Si, substitutional Se atom adjacent to a substitutional Sn atom, charge +1, spin 1/2, about C3v symmetry, nucleus: Sn with 3 Si at 2.52 Å and 1 Se at 2.71 Å, part of the defect, 4.15 Å from the atom with the most spin | DFT-HSE06 (remark: probably depends on the cell's size; the isotropic part lacks core polarization) | A(¹¹⁹Sn) principal value (smallest in magnitude): 46.8 MHz | ¹¹⁹Sn hyperfine A-tensor eigenvalue with the second-largest absolute value: 46.8 MHz | A(¹¹⁹Sn) principal value (largest in magnitude): -101 MHz
rutile SnO2 [P42/mnm], Cd on Sn's site, charge -1, spin 1/2, about C2h symmetry, nucleus: Sn with 6 O at 1.99 to 2.08 Å, 2.04 Å from the atom with the most spin, mean of 2 alike | DFT-HSE06 (remark: the isotropic part lacks core polarization) | A(¹¹⁹Sn) principal value (smallest in magnitude): 162 MHz | ¹¹⁹Sn hyperfine A-tensor eigenvalue with the second-largest absolute value: 163 MHz | A(¹¹⁹Sn) principal value (largest in magnitude): 165 MHz